DFT-r2SCAN run on La2MgFe2 in Cmmm finished: TC = 1150 K, molecular-field ordering temperature = 1800 K, Curie–Weiss temperature = 1800 K, spin wave (SW) bandwidth WSW = 879 meV
DFT-r2SCAN run on LaMg2Ni9 in R-3m finished: TC = 215 K, molecular-field ordering temperature = 270 K, Curie–Weiss temperature = 269 K, spin wave (SW) bandwidth WSW = 561 meV